First-principles data

Formula & Space group & Case & Theory & Remark & Result \\
\hline
H-covered InN(0001) & - & reaction GaCl(g) + H* → GaHCl* (insertion in a surface bond) at a surface In atom, H on three top atoms in four, 1.30 nm² cell & transition-state theory on rev-vdW-DF2//r2SCAN+rVV10 & not checked against measurements & log10 of the rate of crossing the barrier in s⁻¹ (from the gas at 1 Torr, per free site, 550 °C) 2.7; log10 of the rate of crossing the barrier in s⁻¹ (from the gas at 1 Torr, per free site, 700 °C) 2.6; log10 of the rate constant of crossing the barrier in s⁻¹ (from the adsorbed state, 400 °C) 2.7; log10 of the rate constant of crossing the barrier in s⁻¹ (from the adsorbed state, 550 °C) 4.5; log10 of the rate constant of crossing the barrier in s⁻¹ (from the adsorbed state, 700 °C) 5.7 \\
α-Al2O3 & R-3c & Ga on Al's site next to a vacancy of O, net spin 0 μB at charge +2 and 1 μB at charge +1, in a metastable form at charge +2 & HISS & one charge is never the lowest (negative U); such values missed their lab check & relaxation energy (charge +2, from the geometry of charge +1) 1.71 eV; Huang Rhys factor (charge +2, from the geometry of charge +1) 39; effective phonon energy (charge +2, along the +2/+1 configuration coordinate) 38 meV; relaxation energy (charge +1, from the geometry of charge +2) 1.67 eV; Huang Rhys factor (charge +1, from the geometry of charge +2) 38; effective phonon energy (charge +1, along the +2/+1 configuration coordinate) 37 meV \\
H monomer on Al(110) & - & - & transition-state theory on PBEsol with r2SCAN+rVV10's prefactor & the same calculation in r2SCAN+rVV10 missed its lab check on barriers & rate per path of hopping in the second easiest direction (25 °C) 3.8e+08 s⁻¹; rate per path of hopping in the second easiest direction (100 °C) 2.8e+09 s⁻¹; rate per path of hopping in the second easiest direction (250 °C) 2.8e+10 s⁻¹; rate per path of hopping in the second easiest direction (400 °C) 1e+11 s⁻¹ \\
hexagonal lanthanum oxide & #164 & substitutional cobalt on the lanthanum site, charge -2, spin 1, about C1 symmetry, nucleus: La with 7 O at 2.37 to 2.71 Å and 1 Co at 3.10 Å, 3.1 Å from the atom with the most spin & HSE06 hybrid DFT & hardly checked against measurements for such a metal; the isotropic part lacks core polarization & isotropic ¹³⁹La hyperfine coupling a -3.78 MHz; axial ¹³⁹La hyperfine coupling b (A∥ = a + 2b) -0.52 MHz \\
cubic rhodium aluminide & #221 & Co impurity, rich limits set by the pure elements or spontaneous vacancies, ignoring other compounds & optB86b-vdW on r2SCAN geometries & the same calculation in r2SCAN missed its lab check; this route is in doubt & equilibrium activation energy of diffusion by Rh vacancies, from its most stable site (Rh-rich) 5.84 eV; equilibrium activation energy of diffusion by Rh vacancies, from its most stable site (Al-rich) 3.31 eV \\
single Re atom on suspended single-layer 1T-SnS$_2$ with one V_S in the top face & - & - & rev-vdW-DF2 on r2SCAN+rVV10 geometries & the same calculation in r2SCAN+rVV10 missed its lab check & energy relative to the free atom (at the transition state for passing through) -4.11 eV; energy relative to an adatom on the pristine sheet (at the transition state for passing through) 1.41 eV \\
gas-phase dissociation Ni(OH)(hfac)⁻ → Ni(OH) + hfac⁻ & - & hfac: hexafluoroacetylacetonato & ωB97M-V//ωB97X-D3(BJ) & not checked against measurements & dissociation energy at 0 K 2.39 eV \\
amorphous In-Ga-O with In:Ga = 1:2 & - & O atom (bonded to 2 In and 1 Ga; 2.77 Å from the defect) at an O vacancy (charge 0; the missing O was bonded to 2 In and 1 Ga; nearest metals Ga at 1.6 Å, In at 1.7 Å, In at 2.7 Å, In at 2.9 Å and Ga at 3.4 Å) & LAK on r2SCAN geometries & such values missed their lab check; a learned potential made the glass; the sign means little, as η is near 1 & quadrupole coupling C_Q of ¹⁷O 5.14 MHz \\
orthorhombic ordered Mg$_{0.5}$Zn$_{0.5}$O & #26 & substitutional beryllium on the magnesium site, an ordered alloy, in the growth that favours it most, with chemical potentials relative to the elements of -4.85 eV for Be and -4.85 eV for Mg & r2SCAN with HSE06 band edges + a polaron self-interaction correction & the host itself is unstable; the chemical potentials are unsure; not checked against measurements & formation energy with Fermi level at valence band top (charge +1) 0.04 eV \\
dissociation step *CH$_2$C → *CH$_2$ + *C on the (110) facet of RuAl terminated by both Al and Ru & - & - & rev-vdW-DF2 & - & C-C distance in the transition state (breaking bond) 2.10 Å; magnitude of the transition state's imaginary frequency (rigid slab) 382 cm-1; net Bader charge on the adsorbate in the transition state -1.35 e; zero-point correction to the forward barrier -0.10 eV \\
GaN(10$\bar{1}$0) terminated by one F per top Ga and one H per top N, with 2.0 N/nm² substituted by 3 F apiece & - & reaction N(surface) + 3 HF(g) → 3 F(surface) + NH3(g), 0.99 nm² cell & RPBE//r2SCAN+rVV10 & not checked against measurements; a rebuilt layer, which a real surface needn't reach & mean reaction energy (from zero up to this coverage) -0.62 eV; mean reaction energy (from 1.0 per nm² up to this coverage) -0.94 eV \\
amorphous In-Zn-O with In:Zn = 5:1 & - & In atom (bonded to 5 O; to 6 O without the defect; 3.01 Å from the defect) at an O vacancy (charge 0; the missing O was bonded to 2 In and 1 Zn; nearest metals Zn at 1.7 Å, In at 2.1 Å, In at 2.5 Å, Zn at 2.7 Å and In at 3.0 Å) & r2SCAN meta-GGA & not checked against measurements; a learned potential made the glass; it may ionize in a larger cell; with the core hole its sign may differ & initial-state In 1s binding-energy shift (relative to its element's mean in the defect-free film) 0.01 eV; initial-state In 1s binding-energy shift (relative to the same atom without the defect) 0.19 eV \\
bare Ru(0001) & - & band of the C-H stretch of CH2 bonded to C and three Ru (the lower in wavenumber of 2 such; one mode per cell) at the reacting site after the step ZnEt* → Zn* + Et* (earlier: ZnEt2 dissociates at its bond to Et), 1.0 nm² cell & rev-vdW-DF2 & such values missed their lab check in r2SCAN+rVV10; the product may have lower forms & harmonic wavenumber 2314 cm-1 \\
GaAlAs2 (P-4m2) with C on 6.25% of the As sites (1.4×10²¹ cm⁻³) & - & ordered alloy, periodic array of neutral dopants, at the undoped r2SCAN lattice, no spin-orbit coupling & HSE06 on r2SCAN geometries & not checked against measurements & Fermi level below the valence band edge (undoped host with as many holes in jellium) 0.297 eV \\
2H-stacked WSe$_2$ (P63/mmc) in which chlorine substitutes for 1.56% of the selenium atoms (impurity density 5.0×10²⁰ cm⁻³) & - & bulk layered crystal, periodic array of neutral dopants, at the undoped r2SCAN+rVV10 lattice & r2SCAN+rVV10 & not checked against measurements & mean linear lattice strain if the cell were freed -0.120 %; lattice strain along c if the cell were freed -0.114 %; lattice strain perpendicular to c if the cell were freed -0.123 %; linear lattice strain per dopant density -2.38 Å³; computed change in the band gap from the dopants' lattice strain alone -0.004 eV \\
gaseous Rh(NH2)4F2 & - & - & ωB97M-V//ωB97X-D3(BJ) & spin-contaminated & energy of the quartet relative to the doublet 38.6 kJ/mol \\